| Formula | Symmetry | System | Method | Remark | Result |
|---|---|---|---|---|---|
| Pd₅B₂ | C2/c | r2SCAN structure, axes b < c < a | HSE06 + Boltzmann transport with a constant mean free path | not checked against measurements | three-axis average of the transverse orbital MR at a field-mean free path product of 100 T nm 2.7 %; three-axis average of the transverse orbital MR at a field-mean free path product of 1000 T nm 58 %; longitudinal orbital magnetoresistance Δρ/ρ at Bℓ = 100 T nm, averaged over three axes 1.4 %; longitudinal orbital magnetoresistance Δρ/ρ at Bℓ = 1000 T nm, averaged over three axes 26 % |
| cleavage of the Si–O bond in Si(CH₃)₂(OH)-OSiH₃, a molecular model of low-k organosilicate glass, by aqueous H₃PO₄ | - | 3 further explicit waters, etchant at 1 mol/L, direct path with no adduct | PBE0-D3(BJ)/SMD//B3LYP-D4 | this method missed its lab check | Δ‡G at 25 °C (greatest increase from the reactants or any preceding local minimum) 93.4 kJ mol⁻¹; log10 of the Eyring rate constant per bond (s⁻¹) at 25 °C and 1 M etchant -3.6 |
| dissociation of gaseous MgCl into Mg and Cl atoms | - | - | PBE0-D3(BJ)//ωB97X-D3(BJ) | not checked against measurements | bond cleavage energy at 0 K 3.30 eV |
| Pd₁₅P₂ | R3̄ | r2SCAN structure | HSE06 | - | areal ballistic conductance for transport normal to the (0001) plane 0.317 ×10¹⁵ S/m²; areal ballistic conductance for transport normal to the (101̄0) plane 0.333 ×10¹⁵ S/m²; areal ballistic conductance for transport normal to the (112̄0) plane 0.332 ×10¹⁵ S/m²; areal ballistic conductance for transport normal to the (101̄1) plane 0.330 ×10¹⁵ S/m² |